Simulation summary

With r2SCAN+rVV10, we obtain for MgSb2S4 in C2/m an average phonon frequency of the Mg atoms of 232 cm^-1, an average phonon frequency of the Sb atoms of 111 cm^-1 and an average phonon frequency of the S atoms of 226 cm^-1.
With r2SCAN+U, we obtain for RbVF4·2H2O in C2/c an average phonon frequency of the Rb atoms of 71 cm^-1, an average phonon frequency of the V atoms of 313 cm^-1, an average phonon frequency of the O atoms of 448 cm^-1, an average phonon frequency of the H atoms of 1701 cm^-1 and an average phonon frequency of the F atoms of 268 cm^-1.
With r2SCAN+rVV10, we obtain for (H3O)NO3 in Pna21 an average phonon frequency of the N atoms of 940 cm^-1, an average phonon frequency of the H atoms of 1628 cm^-1 and an average phonon frequency of the O atoms of 480 cm^-1.
Calculations on PtIn6Ge2O9 in Fm-3m with DFT-r2SCAN yield an average phonon frequency of the Pt atoms of 137 cm^-1, an average phonon frequency of the In atoms of 138 cm^-1, an average phonon frequency of the Ge atoms of 300 cm^-1 and an average phonon frequency of the O atoms of 425 cm^-1.
Calculations on V3MoO6 in R3 with r2SCAN+U yield an average phonon frequency of the V atoms of 280 cm^-1, an average phonon frequency of the Mo atoms of 220 cm^-1 and an average phonon frequency of the O atoms of 438 cm^-1.
With DFT-r2SCAN, we obtain for NiAuF in Pmn21 an average phonon frequency of the Ni atoms of 189 cm^-1, an average phonon frequency of the Au atoms of 91 cm^-1 and an average phonon frequency of the F atoms of 285 cm^-1.
With r2SCAN+rVV10, we obtain for Sn(SCN)2 in P-1 an average phonon frequency of the Sn atoms of 92 cm^-1, an average phonon frequency of the C atoms of 749 cm^-1, an average phonon frequency of the N atoms of 544 cm^-1 and an average phonon frequency of the S atoms of 232 cm^-1.
Calculations on K2S3 in Cmc21 with r2SCAN+rVV10 yield an average phonon frequency of the K atoms of 117 cm^-1 and an average phonon frequency of the S atoms of 210 cm^-1.
With DFT-r2SCAN, we obtain for La2CuAlS5 in Cmc21 an average phonon frequency of the La atoms of 111 cm^-1, an average phonon frequency of the Cu atoms of 128 cm^-1, an average phonon frequency of the Al atoms of 281 cm^-1 and an average phonon frequency of the S atoms of 236 cm^-1.
Calculations on γ-AlH3 with DFT-r2SCAN yield an average phonon frequency of the Al atoms of 308 cm^-1 and an average phonon frequency of the H atoms of 1125 cm^-1.
Calculations on Y3CrO6 in R-3 with r2SCAN+U yield an average phonon frequency of the Y atoms of 203 cm^-1, an average phonon frequency of the Cr atoms of 304 cm^-1 and an average phonon frequency of the O atoms of 419 cm^-1.
With r2SCAN+rVV10, we obtain for ordered Sr0.75Ca0.25S in Cmmm an average phonon frequency of the Sr atoms of 127 cm^-1, an average phonon frequency of the Ca atoms of 170 cm^-1 and an average phonon frequency of the S atoms of 207 cm^-1.
With DFT-r2SCAN, we obtain for WAl12 in Im-3 an average phonon frequency of the W atoms of 151 cm^-1 and an average phonon frequency of the Al atoms of 242 cm^-1.
With r2SCAN+rVV10, we obtain for AgAl5Se8 in P-42m an average phonon frequency of the Ag atoms of 79 cm^-1, an average phonon frequency of the Al atoms of 308 cm^-1 and an average phonon frequency of the Se atoms of 149 cm^-1.
Calculations on CuAu3 in Pm-3m with DFT-r2SCAN yield an average phonon frequency of the Cu atoms of 106 cm^-1 and an average phonon frequency of the Au atoms of 92 cm^-1.
Calculations on EuMg2Bi2 in P-3m1 with r2SCAN+rVV10 yield a DOS-weighted average phonon frequency ωav of 127 cm^-1, a Debye temperature from the mean phonon frequency of 244 K, a maximum phonon gap of 70 cm^-1, a zero-point energy correction of 23.6 meV atom⁻¹ and a specific heat at constant volume at 298 K of 0.194 J/g·K.
With r2SCAN+rVV10, we obtain for Bi4GeTe7 in P-3m1 an average phonon frequency of the Bi atoms of 69 cm^-1, an average phonon frequency of the Ge atoms of 84 cm^-1 and an average phonon frequency of the Te atoms of 91 cm^-1.
With DFT-r2SCAN, we obtain for Cu3NbTe2S2 in Cmm2 an average phonon frequency of the Cu atoms of 129 cm^-1, an average phonon frequency of the Nb atoms of 224 cm^-1, an average phonon frequency of the Te atoms of 120 cm^-1 and an average phonon frequency of the S atoms of 264 cm^-1.
With r2SCAN+U, we obtain for CrV(PO4)2F2 in P-1 an average phonon frequency of the Cr atoms of 313 cm^-1, an average phonon frequency of the V atoms of 359 cm^-1, an average phonon frequency of the P atoms of 617 cm^-1, an average phonon frequency of the O atoms of 517 cm^-1 and an average phonon frequency of the F atoms of 333 cm^-1.
With r2SCAN+U+rVV10, we obtain for MoO(PO4) in P4/n an average phonon frequency of the Mo atoms of 278 cm^-1, an average phonon frequency of the P atoms of 645 cm^-1 and an average phonon frequency of the O atoms of 515 cm^-1.
Calculations on LaAgOS in P4/nmm with DFT-r2SCAN yield an average phonon frequency of the Ag atoms of 76 cm^-1, an average phonon frequency of the La atoms of 133 cm^-1, an average phonon frequency of the O atoms of 373 cm^-1 and an average phonon frequency of the S atoms of 192 cm^-1.
Calculations on Hf2TiNi2Pd2As4 in Pm with DFT-r2SCAN yield an average phonon frequency of the Hf atoms of 117 cm^-1, an average phonon frequency of the Ti atoms of 215 cm^-1, an average phonon frequency of the Ni atoms of 186 cm^-1, an average phonon frequency of the Pd atoms of 128 cm^-1 and an average phonon frequency of the As atoms of 190 cm^-1.
Calculations on orthorhombic NaClO4 in Cmcm with DFT-r2SCAN yield an average phonon frequency of the Na atoms of 152 cm^-1, an average phonon frequency of the Cl atoms of 659 cm^-1 and an average phonon frequency of the O atoms of 482 cm^-1.
Calculations on Mg2TeO5 in C2/c with DFT-r2SCAN yield an average phonon frequency of the Mg atoms of 322 cm^-1, an average phonon frequency of the Te atoms of 261 cm^-1 and an average phonon frequency of the O atoms of 477 cm^-1.
With r2SCAN+U, we obtain for Cu2NiMn3O8 in R-3m an average phonon frequency of the Cu atoms of 152 cm^-1, an average phonon frequency of the Ni atoms of 238 cm^-1, an average phonon frequency of the Mn atoms of 314 cm^-1 and an average phonon frequency of the O atoms of 433 cm^-1.
With DFT-r2SCAN, we obtain for La5Y3O12 in I212121 an average phonon frequency of the La atoms of 146 cm^-1, an average phonon frequency of the Y atoms of 182 cm^-1 and an average phonon frequency of the O atoms of 353 cm^-1.
Calculations on cubic HfV2O7 in Pa-3 with DFT-r2SCAN yield an average phonon frequency of the Hf atoms of 145 cm^-1, an average phonon frequency of the V atoms of 437 cm^-1 and an average phonon frequency of the O atoms of 411 cm^-1.
With r2SCAN+U, we obtain for CaLaNiFeO6 in Pc a DOS-weighted average phonon frequency ωav of 314 cm^-1, a Debye temperature from the mean phonon frequency of 602 K, a maximum phonon gap of 15 cm^-1, a zero-point energy correction of 58.4 meV atom⁻¹ and a specific heat at constant volume at 298 K of 0.520 J/g·K.
Calculations on Cs2SiS3 in C2/m with r2SCAN+rVV10 yield an average phonon frequency of the Cs atoms of 56 cm^-1, an average phonon frequency of the Si atoms of 386 cm^-1 and an average phonon frequency of the S atoms of 222 cm^-1.
With DFT-r2SCAN, we obtain for BaMgSn in Pnma a DOS-weighted average phonon frequency ωav of 118 cm^-1, a Debye temperature from the mean phonon frequency of 226 K, a maximum phonon gap of 46 cm^-1, a zero-point energy correction of 21.9 meV atom⁻¹ and a specific heat at constant volume at 298 K of 0.258 J/g·K.
Calculations on BaSr2(PO4)2 in R-3m with DFT-r2SCAN yield an average phonon frequency of the Ba atoms of 113 cm^-1, an average phonon frequency of the Sr atoms of 124 cm^-1, an average phonon frequency of the P atoms of 638 cm^-1 and an average phonon frequency of the O atoms of 481 cm^-1.
Calculations on AcBrClF in R3m with r2SCAN+rVV10 yield an average phonon frequency of the Ac atoms of 93 cm^-1, an average phonon frequency of the Br atoms of 100 cm^-1, an average phonon frequency of the Cl atoms of 163 cm^-1 and an average phonon frequency of the F atoms of 267 cm^-1.